Calculated properties

ordered Hf0.5Ti0.5Si2 (No. 2), neutral V_Si (next to 2 Hf, 2 Si and 4 Ti), supercell of 36 atoms by DFT-PBEsol → mean density of states in a window of roughly ±0.4 eV centred on E_F 0.269 states/eV per atom
CSi3 (No. 31) by DFT-r2SCAN → mean density of states in a window of roughly ±0.4 eV centred on E_F 0.077 states/eV per atom